Calculated properties

[PBEsol] LaCoGa5 intermetallic (P4/mmm): lowest optical phonon at the zone centre (negative if imaginary) = 62.47 cm⁻¹